Simulation summary

Formula; Symmetry; Case; Theory; Remark; Result
LiFeAs; P4/nmm, no. 129; -; DFT (PBE); -; net magnetic moment 0.00 μB per atom
IrPt; R-3m; +1.5% biaxial strain in the (10-10) plane; r2SCAN meta-GGA; -; "lattice constant c 13.59 Å; density 21.40 g/cm³; mean distance to the nearest neighbour 2.749 Å; shortest distance from Ir to its first shell of neighbours 2.749 Å; longest distance from Ir to its first shell of neighbours 2.808 Å; strain normal to the (10-10) plane -1.394 %"
LaAlO3; Imma, no. 74; +1% [001] uniaxial strain; MACE-MPA-0+D3(BJ) (machine-learned potential); -; "energy relative to the unstrained cell 1.075 meV/atom; uniaxial stress, positive in tension 3.125 GPa"
K2CuAs; Cmcm, no. 63; (001) plane strained biaxially by -2.25%; r2SCAN meta-GGA; -; calculated smallest direct gap 1.466 eV
Si4GeSn3; Cm, no. 8; (001) plane strained biaxially by -4.5%; DFT-LDA; -; volume 23.1 Å³ per atom
GaAlPAs; Pmm2, no. 25; (001) plane strained biaxially by -0.5%; DFT (PBEsol); -; calculated smallest direct gap 1.345 eV
In5P4As; R3m; -; PBE+D3; doubtful: the gap is so narrow that the bands may be crossed or inverted; calculated band gap 0.13 eV
BiScO3; R3m, no. 160; P = 2.5 GPa; DFT (PBEsol); -; calculated band gap 2.71 eV